First-principles data

Formula  Space group  System  Functional  Remark  Result
InGaAlP3  Imm2  -  PBEsol  doubtful  electron effective mass m* 0.17 m_e
Na2Sb2TeSe3  Pm  -3% biaxial strain in the (001) plane  PBE  -  calculated minimum direct energy gap 1.159 eV
Ti2CS2  I4/mmm  -  LDA  -  cell volume per atom 16 A^3/atom
Ag3Sb  Pmm2  -  PBEsol  -  DOS near EF (about ±0.2 eV) 0.276 states/eV per atom; mean Fermi speed 8.982 10⁵ m/s; relative energy E_rel (reference: Pmmn structure) 51.92 meV per atom